DFT results

Q: What does r²SCAN give for an O atom (bonded to 1 In and 2 Ga; 3.48 Å from the defect) at interstitial H (charge -1; as a hydroxyl; nearest metals Ga at 2.5 Å, Ga at 2.7 Å, In at 2.8 Å, Ga at 3.2 Å and Zn at 3.2 Å) in InGaZnO4 in the amorphous phase (remark: such values missed their lab check; a learned potential made the glass; it may ionize in a larger cell; metals trap two of the electrons, and in HSE06 such forms are almost never as stable as charge +1; includes a lasting rearrangement of the glass)?
A: The ¹⁷O C_Q is 5.03 MHz and the asymmetry ηQ of the quadrupole coupling tensor is 0.49.